Simulation summary

Crystal	Case	Functional	Remark	Mean adsorption energy per atom relative to free atoms (positive = exothermic) [eV]
Mn_4 supported on CH3-passivated Si(111), every top-layer Si atom capped by a single CH3	best structure from the search, no reaction with the substrate	HSE06+D3(BJ)//r²SCAN+rVV10	the same calculation in r2SCAN+rVV10 missed its lab check; another search's cluster is lower in this method; rests on an intact structure that is metastable against reacting with the surface	0.84